Calculated properties

According to scalar-relativistic r2SCAN, the Ga + Hf system (two neutral atoms in free space) (lowest-energy electronic state found) has a HOMO energy at 0.35 Å of -5.99 eV, a HOMO energy at 0.4 Å of -6.06 eV, a HOMO energy at 0.45 Å of -5.62 eV, a HOMO energy at 0.5 Å of -4.92 eV, a HOMO energy at 0.6 Å of -4.18 eV and a HOMO energy at 0.7 Å of -4.10 eV. At the HISS level, a regular O atom (as a self-trapping site) near the interface of amorphous HfO2 on amorphous In3GaZn2O8 (at a depth of 5.3 Å in amorphous HfO2 from interface 2, 2-fold coordinated by Hf) (remark: one site in one model; the carrier is trapped on other atoms nearby; the same calculation in HSE06 missed its lab check) shows a +1/0 trap level above the valence band edge of amorphous In3GaZn2O8 of 1.15 eV. At the ωB97M-V//ωB97X-D3(BJ) level, the gas-phase dissociation TiCpH2⁻ → TiCpH + H⁻ (remark: not checked against measurements) shows a ΔE_diss(0 K) of 2.64 eV. At the DFT-HSE06 level, the Cl–vacancy complex (Cl_O–V_O) in hafnon (HfSiO4) (lowest-energy structure on the migration pathway) (remark: a rival form or path lies close; not checked against measurements) shows a min eig(P_ij), elastic dipole tensor, q = +3, E_F − E_VBM = 0 (positive for expansion) of 4.8 eV, a middle eigenvalue of the elastic dipole tensor, charge state +3, E_F at the valence band maximum (positive for lattice expansion) of 16.8 eV and a largest elastic dipole eigenvalue at charge +3, Fermi energy at the valence-band maximum (positive if the lattice expands) of 22.9 eV. At the ωB97M-V//r2SCAN+rVV10 level, AlMe2Cl adsorbed on bare rutile GeO2(110) (0.93 intact molecules per nm²) (remark: not checked against measurements; depends on the slab's thickness; counts from the monomer, though the vapour can be largely dimers; at best metastable, as a reacted form is lower in r2SCAN+rVV10) shows an adsorption energy, defined as E(adsorbate/surface) − E(surface) − E(free adsorbate) of -2.43 eV. At the RPBE-D3//r2SCAN+rVV10 level, the OH adsorption complex on an amorphous SiO2 surface carrying Si-CH3 groups (4.1 groups/nm²) (0.69 intact molecules per nm²) (remark: not checked against measurements; one small patch, and a learned potential made the glass; at best metastable, as a reacted form is lower in r2SCAN+rVV10; a bond of the surface opens) shows an adsorption energy, defined as E(adsorbate/surface) − E(surface) − E(free adsorbate) of -1.46 eV. At the RPBE-D3//r2SCAN+rVV10 level, AlMe3 adsorbed on bare tetragonal SrTiO3(001), SrO-ended (0.83 intact molecules per nm²) (remark: not checked against measurements; the real surface's reconstruction is left out) shows an E_ad with ½ E(Al2Me6) as the gas-phase reference of -2.51 eV. At the harmonic transition-state theory on rev-vdW-DF2 level, dissociation of adsorbed Si2H6 into 2 adsorbed SiH3 on Mo(110) at a F precoverage of 7.1 nm⁻² (A = 1.12 nm²) (remark: this method missed its lab check on clean surfaces' barriers; the layer rearranges into a higher form than its reference, and a lower one may exist; further bonds break past the saddle) shows a common logarithm of the reaction probability per surface collision from the gas phase at 300 °C, layer blocking not included of 0.0.